1. quartz-type GeO2, (0001)-oriented surface, d_slab = 7.7 Å: HSE06@PBE calculated band gap 4.31 eV; vs measured: bulk GeO2 (hexagonal, quartz type, P3121): band gap = 6.6 eV
2. LiTiO2 in P4/mmm, no. 123, (110)-oriented surface, d_slab = 4.2 Å: GGA-PBEsol density of states within about 0.2 eV of the Fermi level 0.340 states/eV per atom
3. FePt2Hg in P4/mmm, no. 123, point defect V(Fe)^{0}, 32-atom host supercell, chemical potentials taken from the elemental phases: MACE-MPA-0 (machine-learned potential) formation energy 1.36 eV
4. CeCu2Ge2 in I4/mmm, no. 139: GGA-PBE net magnetic moment 0.12 μB/atom
5. SnGe2Se3 in P3m1, no. 156, (11-20)-oriented surface, d_slab = 6.0 Å: GGA-PBEsol electron affinity 4.20 eV
6. Na3AgIn2 in Fd-3m, no. 227, point defect Au(Ag), 1/4 substitution: r²SCAN substitution energy -0.66 eV
7. wurtzite CdSe in P63mc, (10-10) surface, 7.5 Å film: GGA-PBEsol electron affinity 4.37 eV; vs measured: CdSe (hexagonal, P63mc): electron affinity = 4.95 eV
8. ZnSnN2 in Pca2_1, no. 29, (100)-oriented surface, d_slab = 11.8 Å: GGA-PBE electron affinity 4.95 eV
9. Ga2AlAs3 in P6_3mc, no. 186, point defect Zn(Ga) (site 2 of 2), 1/12 substitution: r²SCAN substitution energy 0.82 eV
10. HgGeSb2Te5 in P3m1, no. 156, point defect O(i)^{0}, 36-atom host supercell, chemical potentials taken from the elemental phases: r2SCAN+rVV10 (remark: doubtful: it includes the strain energy of another functional's geometry) formation energy -0.96 eV
11. hexagonal close-packed Y, (11-20)-oriented surface, d_slab = 3.6 Å: LDA (remark: doubtful: it includes the strain energy of another functional's geometry) surface energy 1.29 J/m2
12. Sn3Si3C2Ge4 in Pmm2, As substituting for Ge (site 4 of 4), 25% As: r²SCAN lattice constant a 3.869 Å, lattice constant b 3.846 Å, lattice constant c 16.30 Å, mean distance from the doped site to its 4 nearest neighbours 2.537 Å, change in volume per atom 0.861 %
13. Sb4SeS3I4 in Pm, no. 6: LDA (remark: doubtful: it includes the strain energy of another functional's geometry) formation energy -0.70 eV/atom
14. VTaC2 in I4_1/amd, no. 141, point defect W(Ta), 1/8 substitution: GGA-PBEsol substitution energy 1.31 eV
15. delta-ZnCl2, (100)-oriented surface, d_slab = 12.8 Å: GGA-PBEsol surface energy 0.30 J/m2
16. Be3PBi in Pmm2: SevenNet-0 (machine-learned potential) (remark: doubtful: it relaxed to a cell whose proportions differ from the given one's by over 8%) highest zone-centre vibration of the computed cell 579.2 cm⁻¹